DFT results

Nb2TiMoS8 [Pm] by GGA-PBEsol (remark: doubtful: the cell and its end members may not have kept one structure) -> energy of mixing ΔE_mix (reference states: NbTiS4 and NbMoS4, both in space group Pmn21) 12.20 meV/atom